DFT results

Compound & System & Method & Remark & Result \\
\hline
a-InGaZnO (In:Ga:Zn = 3:2:1) & O atom (bonded to 2 In, 1 Ga and 1 Zn at 1.94 to 2.13 Å), melt-quench model no. 7, without defects & LAK on r2SCAN geometries & such values missed their lab check; a learned potential made the glass & ¹⁷O quadrupole coupling C_Q (eQV_zz/h) 2.62 MHz \\
non-crystalline InGaZnO4 & O atom (bonded to 1 In, 1 Ga and 1 Zn; 2.48 Å from the defect) at interstitial H (charge -1; as H on metal; nearest metals In at 1.8 Å, In at 2.2 Å, Zn at 2.4 Å, Ga at 3.1 Å and Ga at 3.3 Å) & r2SCAN meta-GGA & such values missed their lab check; a learned potential made the glass; usually not the lowest form at this charge; includes a lasting rearrangement of the glass & ¹⁷O quadrupole coupling C_Q (eQV_zz/h) 4.90 MHz; quadrupolar asymmetry 0.46 \\
a-InGaZnO (In:Ga:Zn = 1:1:4) & O atom (bonded to 4 Zn; 2.79 Å from the defect) at an O vacancy with one H 2.1 Å away (charge -1; as H on metal; the missing O was bonded to 1 Ga and 2 Zn; the metals nearest to the vacant site are Ga at 1.5 Å, Zn at 1.6 Å, Zn at 1.9 Å, Ga at 3.3 Å and Zn at 3.4 Å) & LAK on r2SCAN geometries & such values missed their lab check; a learned potential made the glass; it may ionize in a larger cell; metals trap two of the electrons, and in HSE06 such forms are almost never as stable as charge +1 & ¹⁷O quadrupole coupling C_Q (eQV_zz/h) 2.34 MHz \\
a-Ga-Zn-O (cation ratio Ga:Zn = 2:1) & O atom (bonded to 3 Ga at 1.86 to 1.90 Å) (the lower in coupling of 2 such), melt-quench model no. 6, without defects & r2SCAN with semicore states & such values missed their lab check; a learned potential made the glass & ¹⁷O quadrupole coupling C_Q (eQV_zz/h) 5.36 MHz \\
a-In-Zn-O (cation ratio In:Zn = 2:1) & O atom (bonded to 4 In at 2.15 to 2.28 Å), melt-quench model no. 7, without defects & r2SCAN with semicore states & such values missed their lab check; a learned potential made the glass & ¹⁷O quadrupole coupling C_Q (eQV_zz/h) 2.26 MHz \\
a-InGaZnO (In:Ga:Zn = 5:1:3) & O atom (bonded to 2 In, 1 Ga and 1 Zn at 1.86 to 2.29 Å), melt-quench model no. 6, without defects & r2SCAN with semicore states & such values missed their lab check; a learned potential made the glass; the sign means little, as η is near 1 & ¹⁷O quadrupole coupling C_Q (eQV_zz/h) -2.73 MHz \\
a-InGaZnO (In:Ga:Zn = 2:1:3) & O atom (bonded to 1 In, 1 Ga and 1 Zn; 2.68 Å from the defect) at interstitial H (charge +1; as a hydroxyl; nearest metals Zn at 2.3 Å, Ga at 2.5 Å, Ga at 2.6 Å, In at 2.6 Å and In at 2.9 Å) & LAK on r2SCAN geometries & such values missed their lab check; a learned potential made the glass & ¹⁷O quadrupole coupling C_Q (eQV_zz/h) 3.80 MHz \\
a-InGaZnO (In:Ga:Zn = 1:3:2) & O atom (neighbours Ga at 1.87 Å (which has 4 O), Zn at 1.89 Å (3 O), In at 2.08 Å (5 O); 3.74 Å from the defect) at an O vacancy holding one H (charge -1; as H on metal; the missing O was bonded to 2 In, 1 Ga and 1 Zn; nearest metals Ga at 2.1 Å, In at 2.2 Å, Zn at 2.2 Å, In at 2.4 Å and Zn at 3.2 Å) & LAK on r2SCAN geometries & such values missed their lab check; a learned potential made the glass; it may ionize in a larger cell; metals trap two of the electrons, and in HSE06 such forms are almost never as stable as charge +1 & ¹⁷O quadrupole coupling C_Q (eQV_zz/h) 4.64 MHz; quadrupolar asymmetry 0.12 \\